Calculated properties

| Crystal | System | Theory | Solution energy of Hf on the Ru site [eV] | Ru-site substitutional solution enthalpy of Hf at solute saturation [eV] | Hf_Ru defect relaxation volume ΔV_rel [Å3] | Binding energy E_bind of the Hf–vacancy pair (Hf on the Ru sublattice) [eV] |
|---|---|---|---|---|---|---|
| orthorhombic RuB₂ | Hf as a dilute alloying solute | DFT (r2SCAN) | -0.78 | 2.43 | 4.9 | 0.14 |